Computed values

A surface Ru atom (bonded to 9 Ru, and to Al of the adsorbate; level with the adsorbate-free surface's top heavy atom; one of 3 alike) beside the adsorbed product of the step AlMe2* → AlMe* + Me* (earlier: AlMe3 monomer dissociates at its bond to Me) on adsorbate-free Ru (0001) facet (surface coverage 0.99 nm⁻²) was studied in r²SCAN+rVV10 (remark: one Me had left the Al atom beforehand, which the equation doesn't show; the product may have lower forms), where its minimum Ru–Ru bond length equals 2.57 Å, its largest bonded Ru–Ru distance equals 2.85 Å and its interatomic distance of the Ru-Al bond (substrate to adsorbate) equals 2.44 Å.